Computed values

4H-SiC in P63mc, interstitial N next to interstitial N, 4H polytype, charge 0, C1 symmetry, local vibrational mode: the highest of 5 found about its light atoms, shared by the defect's N and N by r2SCAN -> harmonic wavenumber shift Δν for double ¹⁵N-for-¹⁴N substitution of the defect's two nitrogen atoms -34.7 1/cm, harmonic wavenumber shift on replacing ¹²C with ¹³C at a neighboring site 1.43 Å from the defect N atom -4.6 1/cm
m-HfO2, defect pair of an Y-for-Hf substitution and a H interstitial (Y_Hf–H_i), charge 0, C1 symmetry, local vibrational mode: the highest of 2, mainly a stretch of O-H by r2SCAN -> change in harmonic wavenumber upon deuteration at the defect's H site -961.5 1/cm, harmonic H/D frequency ratio with the defect's H replaced by D 1.376, ¹⁶O → ¹⁸O isotope shift of the harmonic frequency for an O atom 0.98 Å from the defect H atom -10.9 1/cm
diamond cubic Si, defect pair of a substitutional Ga impurity and a C interstitial (Ga_Si–C_i), charge -1, Cs symmetry, local vibrational mode: the highest of 3 by r2SCAN -> harmonic isotopic shift Δν relative to ¹²C on ¹³C labeling of the defect's C atom -34.8 1/cm
low quartz (SiO2), defect pair of a B-for-Si substitution and a S-for-O substitution (B_Si–S_O), charge 0, C1 symmetry, local vibrational mode: the highest of 4, mainly a stretch of O-B by r2SCAN (remark: its lab check passed, but had no case like this) -> ¹¹B→¹⁰B isotope shift of the harmonic frequency for the defect's B atom 30.8 1/cm, ¹⁶O → ¹⁸O isotope shift of the harmonic frequency for an O atom 1.37 Å from the defect B atom -22.4 1/cm
beta-Si3N4 in P63/m, C on N's site next to a vacancy of N, charge +2, C1 but nearly Cs symmetry, local vibrational mode: the only one, mainly a stretch of Si-C by r2SCAN (remark: the structure may be metastable in r2SCAN) -> harmonic isotopic shift Δν relative to ¹²C on ¹³C labeling of the defect's C atom -33.0 1/cm, isotopic shift Δν in the harmonic approximation (³⁰Si relative to ²⁸Si at a site 1.68 Å from the C of the defect) -7.5 1/cm
sapphire (Al2O3), defect pair of a C-for-Al substitution and a C-for-Al substitution (C_Al–C_Al), charge -4, C1 symmetry, local vibrational mode: the 4th highest of 5, shared by the defect's C and C by r2SCAN (remark: its lab check passed, but had no case like this) -> ¹²C→¹³C isotope shift of the harmonic frequency with both defect C atoms substituted -24.5 1/cm